DFT results

formula	space group	system	method	remark	result
Hf3AlN	Cmcm	-	DFT-r2SCAN	-	highest phonon frequency 531 cm-1; mean phonon frequency 235 cm-1; Debye temperature of the mean phonon frequency 451 K; widest phonon gap 122 cm-1; zero point energy 43.7 meV/atom; isochoric specific heat at 298 K 0.189 J/(g K)
W2MoTe4Se2	P3m1	-	HSE06 + SOC	-	undoped conductivity over relaxation time (a, 300 K) 0.0018 ×10¹⁸ per Ω m s; undoped conductivity over relaxation time (a, 600 K) 0.15 ×10¹⁸ per Ω m s; undoped conductivity over relaxation time (a, 900 K) 0.78 ×10¹⁸ per Ω m s
β-diplatinum silicide	-	free holes	HSE06 + SOC	-	Seebeck coefficient at 300 K (doping 1e+18 per cm³) 8 μV/K; Seebeck coefficient at 300 K (doping 1e+19 per cm³) 8 μV/K; Seebeck coefficient at 300 K (doping 1e+20 per cm³) 8 μV/K; Seebeck coefficient at 300 K (doping 1e+21 per cm³) 7 μV/K
AuInSe2	I-42m	free holes	HSE06 + SOC	-	Seebeck coefficient at 900 K (doping 1e+18 per cm³) 730 μV/K; Seebeck coefficient at 900 K (doping 1e+19 per cm³) 532 μV/K; Seebeck coefficient at 900 K (doping 1e+20 per cm³) 335 μV/K; Seebeck coefficient at 900 K (doping 1e+21 per cm³) 145 μV/K
Co7Ir	Fm-3m	-	DFT-r2SCAN	-	zero point swelling 0.37 % of volume; volume at 300 K 11.61 Å³/atom; density at 300 K 10.82 g/cm³; static bulk modulus 211 GPa; bulk modulus at 0 K 208 GPa; bulk modulus at 300 K 205 GPa
Cu2HgSnTe4	I-42m	-	r2SCAN+rVV10	-	vibrational free energy (50 K) 19 meV/atom; vibrational free energy (100 K) 11 meV/atom; vibrational free energy (200 K) -18 meV/atom; vibrational free energy (298 K) -60 meV/atom; vibrational free energy (600 K) -230 meV/atom; vibrational free energy (1000 K) -516 meV/atom
BaAsSe3	P2_1/c	-	r2SCAN+rVV10	-	rms displacement at 298 K (Ba, a) 0.152 Å; rms displacement at 298 K (Ba, b) 0.136 Å; rms displacement at 298 K (Ba, c) 0.132 Å; rms displacement at 298 K (As, a) 0.123 Å; rms displacement at 298 K (As, b) 0.121 Å; rms displacement at 298 K (As, c) 0.117 Å
Hf3Ni4Sb2As2	I-42m	at 300 K	DFT-r2SCAN	-	median free path (heat carriers) 64 nm; median speed (heat carriers) 2.5 km/s; median lifetime (heat carriers) 20 ps
Mg2HgZn2Se5	I-4m2	-	r2SCAN+rVV10	without LO-TO splitting	highest zone-center phonon frequency 338 cm-1
Eu4OCl6	P6_3mc	-	r2SCAN+rVV10 and HSE06	-	static dielectric constant 8.0
Ba3Al2N4	Pnna	-	DFT-r2SCAN	-	highest polar longitudinal frequency 716 cm-1
BaTm2S4	Pnma	-	r2SCAN+rVV10	-	rms displacement along one axis at 298 K (Ba) 0.089 Å; rms displacement along one axis at 298 K (Tm) 0.082 Å; rms displacement along one axis at 298 K (S) 0.087 Å
ordered In0.75Al0.25P	P-43m	free carriers (electrons)	r2SCAN + SOC	-	highest power factor over relaxation time (300 K) 12 ×10¹⁰ W/(m K² s); highest power factor over relaxation time (600 K) 46 ×10¹⁰ W/(m K² s); highest power factor over relaxation time (900 K) 99 ×10¹⁰ W/(m K² s)
In2TeO6	P321	-	DFT-r2SCAN	-	electron Frohlich coupling 1.23; electron polaron binding 76 meV; electron polaron mass 0.30 m_e; mean longitudinal polar phonon 61 meV
Cu2ZnSiSe3S	Cm	free holes	r2SCAN + SOC	The undoped crystal's own electrons and holes change the coefficient by 10 μV/K or more up to 10¹⁸ per cm³ at 900 K, and the second set's often at heavier doping and lower temperature too. Those values hang on the gap, and on giving electrons and holes the same relaxation time. r2SCAN usually makes a gap too narrow. HSE06 gives these bands a gap of 1.75 eV	Seebeck coefficient at 900 K (doping 1e+18 per cm³) 669 μV/K; Seebeck coefficient at 900 K (doping 1e+19 per cm³) 554 μV/K; Seebeck coefficient at 900 K (doping 1e+20 per cm³) 361 μV/K; Seebeck coefficient at 900 K (doping 1e+21 per cm³) 187 μV/K
MgZr3N	Pm-3m	-	DFT-r2SCAN	-	superconducting temperature at other mu star (0.10) 0.57 K; superconducting temperature at other mu star (0.16) 0.00 K